Calculated properties

quartz (silica) (P3221), V_{Si}–S_{O} center, charge +1, spin 1/2, about C1 symmetry, nucleus: S with 2 O at 1.57 to 1.59 Å, part of the defect and with the most spin by PBEsol on HSE06 geometries (remark: this charge is never the stable one) -> N↑ − N↓ in the atom's Voronoi cell 0.520 electrons
4H-silicon carbide (P63mc), Mg_{Si}–Mg_{Si} center, 4H polytype, charge -1, spin 3/2, on the hexagonal site of Si and the quasi-cubic site of Si, about C1 symmetry, nucleus: Mg with 4 C at 2.05 to 2.17 Å, part of the defect, 2.07 Å from the atom with the most spin by DFT-HSE06 -> N↑ − N↓ in the atom's Voronoi cell 0.093 electrons, local s-channel spin population (PAW-sphere projection) -0.002 electrons, p contribution to the site's PAW-sphere spin magnetisation 0.029 electrons, d contribution to the site's PAW-sphere spin magnetisation 0.013 electrons